Calculated properties

Task: estimate the ωB97M-V/C-PCM//B3LYP-D4 result for the aqueous Ge–Si oxidation reaction between H2O2 and the GeH(GeH3)(SiH3)–SiH3 molecular cluster model of SiGe (3 additional explicit water molecules, 1 M etchant, stepwise oxidation) (remark: this method missed its lab check; no saddle was found, so a constrained structure stands in for it).
Answer: Gibbs energy of the first transition state relative to the separated reactants (Si-O forms, Ge-Si breaks and 2 H transfers, 25 °C) 119.0 kJ/mol

Task: estimate the LC-ωPBE-D3(BJ)/SMD//B3LYP-D4 result for the aqueous reaction HF + [Si(OH)3(BH3)]⁻ → SiF(OH)3 + [BH4]⁻ (undissociated molecules at 1 mol/L in pure water, no explicit solvent) (remark: ωB97M-V favors borates' fluorination far too much, to judge by measurements; the continuum hydrates HF too weakly).
Answer: Gibbs energy of reaction at 25 °C -135.6 kJ/mol

Q: What does transition-state theory on r2SCAN+rVV10 give for tetrakis(dimethylamido)hafnium adsorbed on a full inhibitor layer of hexanethiol (bound by HexSH → C6H13S* + ½ H2; 6.1 per nm²), less one molecule per cell, on bare W(110) (1.48 nm² cell) (remark: not checked against measurements; the reference layer relaxed to a lower form; with estimated vibrations)?
A: The Arrhenius activation energy of molecular desorption (250 °C) is 0.64 eV, the log10 of the prefactor of molecular desorption in s⁻¹ (250 °C) is 19.1, the log10 of the rate constant of molecular desorption in s⁻¹ (150 °C) is 11.5 and the log10 of the rate constant of molecular desorption in s⁻¹ (250 °C) is 12.9.

Q: What does LAK on r2SCAN geometries give for an In atom (bonded to 6 O at 2.10 to 2.45 Å) in amorphous In-Ga-Zn oxide (In:Ga:Zn = 3:1:2) (defect-free, quenched sample 2) (remark: such values missed their lab check, which had only other elements; a learned potential made the glass)?
A: The quadrupole coupling C_Q of ¹¹⁵In is -244 MHz.